crystal	space group	system	method	remark	result
sapphire (Al<sub>2</sub>O<sub>3</sub>)	-	V<sub>O</sub>, in its lowest form at each charge	r²SCAN	not checked against measurements	relaxation volume in charge state 0 -1.0 Å3; strain derivative of the formation energy in charge state 0 under tensile biaxial strain in the (001) plane 28 meV/%; minimum ∂E<sub>form</sub>/∂ε over orientations, uniaxial tension along [100] with lateral relaxation, charge state 0 -6 meV/%; strain sensitivity of the defect formation energy under [100] uniaxial tensile stress, signed maximum over orientations (q = 0) 18 meV/%
C	Fd-3m	Co on C's site, in its lowest form at each charge	DD-r2SCAN	-	relaxation volume in charge state 0 7.8 Å3; lowest (most negative or least positive) strain derivative of the formation energy among defect orientations, (001) biaxial tension, q = 0 -470 meV/%; maximum dE_f/dε over defect orientations for biaxial tensile strain in the (001) plane, charge state 0 -373 meV/%; minimum ∂E<sub>form</sub>/∂ε over orientations, uniaxial tension along [110] with lateral relaxation, charge state 0 -311 meV/%; strain sensitivity of the defect formation energy under [110] uniaxial tensile stress, signed maximum over orientations (q = 0) -155 meV/%